Simulation summary

Task: estimate the r²SCAN result for a Nb dopant on an Al site (Nb(Al)) in B2 PdAl (space group Pm-3m) (1 in every 16 substituted).
Answer: lattice constant a 3.067 Å, mean distance from the doped site to its 8 nearest neighbours 2.698 Å and change in volume per atom 1.545 %

Q: What does r2SCAN+D3(BJ) give for Ta10Ge5Si (space group F222)?
A: The density of states within about 0.4 eV of the Fermi level is 0.348 states/eV per atom.

Q: What does r2SCAN+D3(BJ)-ATM give for the (10-10) surface plane of ScAuSn (space group P63mc) (3.9 Å thick layer)?
A: The work function is 4.48 eV.

Q: What does r2SCAN+D3(BJ) give for an As dopant on a Se site (As(Se)) (site 3 of 4) in Hf3TiSe8 (space group P2/m) (As doping level: 4.17%)?
A: The density of states within about 0.4 eV of the Fermi level is 0.173 states/eV per atom.

Task: estimate the GGA-PBEsol result for a Tl dopant on a Sn site (Tl(Sn)) in Cd3SnSe4 (space group I-42m) (1 in every 4 substituted).
Answer: theoretical widest gap near the Fermi level 0.558 eV and theoretical gap between filled and empty levels 0.000 eV

Task: estimate the PET-OMat-S (machine-learned potential) result for a neutral vacancy on the Ag sublattice (V(Ag)) (site 1 of 3) in Ba4Ag3Ga (space group Pmm2) (32-atom supercell, referenced to the pure elements).
Answer: defect formation energy 0.75 eV

Task: estimate the r²SCAN result for neutral C at an interstitial site (C(i)) in MgLa2Au3Ga4 (space group P-4m2) (30-atom supercell, referenced to the pure elements).
Answer: defect formation energy 1.73 eV

Task: estimate the MACE-MPA-0 (machine-learned potential) result for the (100) surface plane of YAu3Ga2 (space group C2/m) (7.6 Å thick layer).
Answer: surface energy 0.93 J/m²

Q: What does GGA-PBEsol give for a Mo dopant on a Hf site (Mo(Hf)) (site 1 of 2) in CaHf4S8 (space group R-3m) (1 in every 8 substituted)?
A: The substitution energy is 2.99 eV.

Task: estimate the GGA-PBEsol result for a neutral vacancy on the K sublattice (V(K)) (next to 1 Sb) in K2Ca2SbBi (space group P4mm) (24-atom supercell, referenced to the pure elements).
Answer: defect formation energy 2.22 eV

Q: What does r²SCAN give for the (001) surface plane of Ta2WGe3Si3 (space group C2) (13.2 Å thick layer)?
A: The density of states within about 0.2 eV of the Fermi level is 0.483 states/eV per atom.

Q: What does vdW-DF-C09 give for a (11-20) film of RbBS2 (about 8 Å thick)?
A: The electron affinity is 1.16 eV.